MgTeCl6 (R-3, #148) by r2SCAN+rVV10 → enthalpy of formation -1.33 eV atom⁻¹
ScPd2Be2 (I4/mmm, #139) by PBEsol → enthalpy of formation -0.49 eV atom⁻¹
MgZnSi (P63mc, #186) by r2SCAN → enthalpy of formation -0.06 eV atom⁻¹
PtO2 (R-3m, #166) by r2SCAN+rVV10 → enthalpy of formation -0.59 eV atom⁻¹ [observed: PtO2 (phase not stated): formation enthalpy = -134 kJ/mol (298 K)]
Ca(SCN)2 (P42/nmc, #137) by r2SCAN+rVV10 → enthalpy of formation -0.45 eV atom⁻¹
NaSr2SbO (P4/mmm) by r2SCAN → enthalpy of formation -1.79 eV atom⁻¹
ScPt2Si (Cmcm, #63) by r2SCAN+rVV10 → enthalpy of formation -1.21 eV atom⁻¹
beta-PdH by PBEsol → enthalpy of formation -0.16 eV atom⁻¹
ZrH3 (Pm-3n) by r2SCAN → enthalpy of formation -0.40 eV atom⁻¹
Li3Al (Pm-3m, #221) by r2SCAN → enthalpy of formation -0.03 eV atom⁻¹
RbKNa2Te4 (P-6m2, #187) by r2SCAN → enthalpy of formation -0.91 eV atom⁻¹
MgMo2Si4 (I4/mmm, #139) by r2SCAN → enthalpy of formation -0.23 eV atom⁻¹
KB2F7 (C2) by r2SCAN+rVV10 → enthalpy of formation -3.16 eV atom⁻¹
Na2BeB2O5 (C2, #5) by r2SCAN → enthalpy of formation -2.46 eV atom⁻¹
HfCu4Be (R3m, #160) by r2SCAN → enthalpy of formation -0.18 eV atom⁻¹
Tl2ThCl6 (R-3, #148) by r2SCAN+rVV10 → enthalpy of formation -1.96 eV atom⁻¹
TiNb2Sn (F-43m, #216) by r2SCAN → enthalpy of formation -0.20 eV atom⁻¹
RhP (Pnma) by r2SCAN → enthalpy of formation -0.69 eV atom⁻¹
PbZrO3 (R3c) by PBEsol → enthalpy of formation -2.53 eV atom⁻¹
Rh3InC (Pm-3m) by r2SCAN → enthalpy of formation -0.19 eV atom⁻¹
AcTeSe (P4bm, #100) by r2SCAN+rVV10 → enthalpy of formation -1.91 eV atom⁻¹
CuGa3As2Se2 (P-4m2, #115) by HSE06 → enthalpy of formation -0.53 eV atom⁻¹
K3SrAg (Cmcm, #63) by r2SCAN+rVV10 → enthalpy of formation -0.06 eV atom⁻¹
La3Ge2Br3 (P21/m, #11), NSP calculation by r2SCAN+rVV10 → enthalpy of formation -1.60 eV atom⁻¹
Cs2Ag3Cl (P321, #150), NSP calculation by vdW-DF3-opt2 → enthalpy of formation -0.68 eV atom⁻¹
NaAlSnS4 (I-4) by r2SCAN+rVV10 → enthalpy of formation -0.99 eV atom⁻¹
Li2Cd3SiAs4 (P-42m, #111) by r2SCAN → enthalpy of formation -0.39 eV atom⁻¹
Tl2TiF6 (P-3m1, #164) by HSE06 → enthalpy of formation -2.89 eV atom⁻¹
VBr2 (P-3m1, #164) by r2SCAN+U+rVV10 → enthalpy of formation -1.21 eV atom⁻¹ [observed: formation enthalpy = -87.3 kcal/mol (298 K)]
YPd2Ga (Pnma, #62) by r2SCAN → enthalpy of formation -0.92 eV atom⁻¹
ZnIn2Te4 (I-42m, #121) by r2SCAN → enthalpy of formation -0.50 eV atom⁻¹
baddeleyite-type TiO2 by r2SCAN → enthalpy of formation -3.29 eV atom⁻¹ [observed: TiO2 (phase not stated): formation enthalpy = -939.7 kJ/mol (298.15 K)]